Computed values

We ran PBEsol on La2CoAlO6 (R-3) and found that its stiffness matrix element C13 is 127.7 GPa, its stiffness matrix element C33 is 365.9 GPa, its stiffness matrix element C44 is 91.79 GPa, its Poisson's ratio (Hill) is 0.363, its polycrystalline longitudinal sound velocity is 6.254 km/s and its shear sound speed (polycrystalline) is 2.902 km/s. We ran WC on CaHgI2 (R-3m) (remark: doubtful: it relaxed to a cell whose proportions differ from the given one's by over 8%) and found that its stiffness matrix element C13 is 5.80 GPa, its stiffness matrix element C33 is 15.09 GPa, its stiffness matrix element C44 is 6.74 GPa, its Poisson's ratio (Hill) is 0.229, its polycrystalline longitudinal sound velocity is 1.854 km/s and its shear sound speed (polycrystalline) is 1.099 km/s. We ran PBEsol on Ir2PtCo3 (P4/mmm) and found that its stiffness matrix element C13 is 197.6 GPa, its stiffness matrix element C33 is 405.9 GPa, its stiffness matrix element C44 is 194.9 GPa, its largest on-site spin moment is 1.433 μB, its Poisson's ratio (Hill) is 0.257 and its polycrystalline longitudinal sound velocity is 5.459 km/s. When Ti3IrCo2 (P4/mmm) is calculated with PBEsol, the stiffness matrix element C13 is 183.1 GPa, the stiffness matrix element C33 is 259.6 GPa, the stiffness matrix element C44 is 71.39 GPa, the largest on-site spin moment is 0.712 μB, the Poisson's ratio (Hill) is 0.362 and the polycrystalline longitudinal sound velocity is 5.453 km/s. We ran PBEsol on CrCo5Ga4 (P4/mmm) and found that its stiffness matrix element C13 is 185.8 GPa, its stiffness matrix element C33 is 239.2 GPa, its stiffness matrix element C44 is 130.2 GPa, its largest on-site spin moment is 1.427 μB, its Poisson's ratio (Hill) is 0.327 and its polycrystalline longitudinal sound velocity is 5.863 km/s. When Sc2GeS (R-3m) is calculated with PBEsol, the stiffness matrix element C13 is 67.90 GPa, the stiffness matrix element C33 is 148.0 GPa, the stiffness matrix element C44 is 77.89 GPa, the Poisson's ratio (Hill) is 0.299, the polycrystalline longitudinal sound velocity is 5.799 km/s and the shear sound speed (polycrystalline) is 3.107 km/s. We ran rVV10 on CaBi2S4 (R-3m) and found that its stiffness matrix element C13 is 24.66 GPa, its stiffness matrix element C33 is 48.67 GPa, its stiffness matrix element C44 is 23.16 GPa and its Poisson's ratio (Hill) is 0.254. We ran rVV10 on LaH2Cl (R-3m) and found that its stiffness matrix element C13 is 12.42 GPa, its stiffness matrix element C33 is 40.45 GPa, its stiffness matrix element C44 is 11.34 GPa and its Poisson's ratio (Hill) is 0.249. When ScBi3S6 (R-3) is calculated with LDA, the stiffness matrix element C13 is 58.30 GPa, the stiffness matrix element C33 is 74.64 GPa, the stiffness matrix element C44 is 18.98 GPa and the Poisson's ratio (Hill) is 0.384. When Mn3FeNi2 (P4/mmm) is calculated with PBEsol, the stiffness matrix element C13 is 153.6 GPa, the stiffness matrix element C33 is 226.1 GPa, the stiffness matrix element C44 is 131.6 GPa, the largest on-site spin moment is 3.390 μB and the Poisson's ratio (Hill) is 0.334. We ran PBEsol on Ba3MnSb2O6 (P-3m1) and found that its stiffness matrix element C13 is 27.57 GPa, its stiffness matrix element C33 is 175.2 GPa, its stiffness matrix element C44 is 37.20 GPa, its largest on-site spin moment is 3.824 μB, its Poisson's ratio (Hill) is 0.246 and its polycrystalline longitudinal sound velocity is 4.522 km/s. We ran r²SCAN on Fe2MnSnN (P4/mmm) (remark: doubtful) and found that its stiffness matrix element C13 is 71.62 GPa, its stiffness matrix element C33 is 148.1 GPa, its stiffness matrix element C44 is 20.49 GPa and its Poisson's ratio (Hill) is 0.343. We ran PBEsol on HfTiMoPd (P4mm) and found that its stiffness matrix element C13 is 118.9 GPa, its stiffness matrix element C33 is 275.8 GPa, its stiffness matrix element C44 is 50.75 GPa, its Poisson's ratio (Hill) is 0.345, its polycrystalline longitudinal sound velocity is 4.846 km/s and its shear sound speed (polycrystalline) is 2.356 km/s. We ran PBEsol on Ir2CoZn (I-4m2) and found that its stiffness matrix element C13 is 226.3 GPa, its stiffness matrix element C33 is 420.0 GPa, its stiffness matrix element C44 is 158.6 GPa, its Poisson's ratio (Hill) is 0.316, its polycrystalline longitudinal sound velocity is 5.166 km/s and its shear sound speed (polycrystalline) is 2.681 km/s. When WCoNi2 (I4/mmm) is calculated with PBEsol, the stiffness matrix element C13 is 214.7 GPa, the stiffness matrix element C33 is 415.4 GPa, the stiffness matrix element C44 is 164.5 GPa, the Poisson's ratio (Hill) is 0.310, the polycrystalline longitudinal sound velocity is 5.866 km/s and the shear sound speed (polycrystalline) is 3.076 km/s. We ran PBEsol on RhCoNiAl3 (P4mm) and found that its stiffness matrix element C13 is 154.1 GPa, its stiffness matrix element C33 is 257.5 GPa, its stiffness matrix element C44 is 131.2 GPa, its largest on-site spin moment is 0.414 μB, its Poisson's ratio (Hill) is 0.285 and its polycrystalline longitudinal sound velocity is 6.777 km/s. We ran PBEsol on ordered In0.2Al0.8P0.2Sb0.8 (I-4) and found that its stiffness matrix element C13 is 43.13 GPa, its stiffness matrix element C33 is 84.23 GPa, its stiffness matrix element C44 is 38.02 GPa, its Poisson's ratio (Hill) is 0.278, its empirical-model Hv is 4.462 GPa and its polycrystalline longitudinal sound velocity is 4.685 km/s. When FeTi2Si2 (P4/mbm) is calculated with PBEsol, the stiffness matrix element C13 is 129.6 GPa, the stiffness matrix element C33 is 263.8 GPa, the stiffness matrix element C44 is 145.6 GPa, the largest on-site spin moment is 0.898 μB, the Poisson's ratio (Hill) is 0.240 and the polycrystalline longitudinal sound velocity is 7.973 km/s. We ran PBEsol on MnFe4Pt4Ni (P4mm) (remark: not the ground state) and found that its stiffness matrix element C13 is 167.6 GPa, its stiffness matrix element C33 is 318.4 GPa, its stiffness matrix element C44 is 124.6 GPa, its largest on-site spin moment is 3.414 μB and its Poisson's ratio (Hill) is 0.296. When ordered ScTe0.5Se0.5 (P-6m2) is calculated with PBEsol, the stiffness matrix element C13 is 70.05 GPa, the stiffness matrix element C33 is 135.9 GPa, the stiffness matrix element C44 is 73.05 GPa, the Poisson's ratio (Hill) is 0.261, the polycrystalline longitudinal sound velocity is 4.999 km/s and the shear sound speed (polycrystalline) is 2.843 km/s. When ordered Mg0.6Hg0.4Se (I-4m2) is calculated with PBEsol, the stiffness matrix element C13 is 43.24 GPa, the stiffness matrix element C33 is 56.16 GPa, the stiffness matrix element C44 is 21.67 GPa, the Poisson's ratio (Hill) is 0.364, the polycrystalline longitudinal sound velocity is 3.584 km/s and the shear sound speed (polycrystalline) is 1.656 km/s. When RuTlTeO6 (P312) is calculated with PBEsol, the stiffness matrix element C13 is 15.14 GPa, the stiffness matrix element C33 is 13.30 GPa, the stiffness matrix element C44 is 28.43 GPa, the largest on-site spin moment is 0.850 μB, the Poisson's ratio (Hill) is 0.205 and the polycrystalline longitudinal sound velocity is 3.448 km/s. When ordered Cd0.25Hg0.25Zn0.5Te (P-4m2) is calculated with PBEsol, the stiffness matrix element C13 is 38.27 GPa, the stiffness matrix element C33 is 61.36 GPa, the stiffness matrix element C44 is 24.90 GPa and the Poisson's ratio (Hill) is 0.325. When MgHf2Zr (P4mm) is calculated with PBEsol, the stiffness matrix element C13 is 63.10 GPa, the stiffness matrix element C33 is 91.55 GPa, the stiffness matrix element C44 is 61.47 GPa, the Poisson's ratio (Hill) is 0.281, the polycrystalline longitudinal sound velocity is 3.872 km/s and the shear sound speed (polycrystalline) is 2.135 km/s.